Computed values

In8N5P3 (P3m1) (ε_biax = +3% in the (0001) plane) was studied in DFT-PBE, where its εzz (z normal to the (0001) plane) equals -2.371 %.
3R-MoS2 (ε_biax = +1.5% in the (0001) plane) was studied in PBE+D3(BJ), where its εzz (z normal to the (0001) plane) equals -0.789 %.
Within DFT-PBEsol, TiTa2V5C4 (P3m1) (ε_biax = -1.5% in the (0001) plane) is found to have an εzz (z normal to the (0001) plane) of 0.786 %.
TaMoS2Se2 (P3m1) (ε_biax = -1.5% in the (0001) plane) was studied in PBE+D3(BJ), where its εzz (z normal to the (0001) plane) equals 0.531 %.
Zr2TiC (P6_3/mmc) (ε_biax = +1.6% in the (0001) plane) was studied in DFT-PBEsol, where its εzz (z normal to the (0001) plane) equals -1.079 %.
LaPt2B (P6_222) (ε_biax = +1.5% in the (0001) plane) was studied in DFT-PBE, where its εzz (z normal to the (0001) plane) equals -2.106 %.
CdI2-type MgBr2 (ε_biax = -1% in the (0001) plane) was studied in PBE+D3(BJ), where its εzz (z normal to the (0001) plane) equals 0.586 %.
W3Mo5N8 (P3m1) (+1% biaxial strain in the (0001) plane) was studied in DFT-PBE, where its εzz (z normal to the (0001) plane) equals -0.607 %.